## UVB4 (Cmmm), compare: structure
RPBE results
RPBE equilibrium volume: 10.11 A^3/atom
E_form (GGA-RPBE): -0.656 eV atom⁻¹
maximum local magnetic moment (RPBE): 0.81 μ_B

## Hf7O8N4 (P1), compare: mixture
RPBE results
RPBE equilibrium volume: 12.44 A^3/atom
E_form (GGA-RPBE): -2.564 eV atom⁻¹

## Pb₂HfTiO₆ (R3m, no. 160), compare: mixture
RPBE results
RPBE equilibrium volume: 14.18 A^3/atom
E_form (GGA-RPBE): -2.231 eV atom⁻¹

## ZnAu2RhO4 (P2/m), compare: mixture
RPBE results
RPBE equilibrium volume: 13.34 A^3/atom
E_form (GGA-RPBE): -0.533 eV atom⁻¹